DFT results

V_O complex with 2 N replacing 2 neighboring O, near the a-ZrO2/a-Al2O3 interface, 0.1 Å from interface 1 on the amorphous Al2O3 side / r2SCAN (remark: one site in one model; a metastable level in HSE06; involves a charge at which two N have bonded as N2 or its anion; a nearby site is lower; a lower state of another sort isn't counted; includes a wider rearrangement of the stack; the same calculation in HSE06 missed its lab check) / transition level above valence band of amorphous ZrO2 (+5/+4) 1.47 eV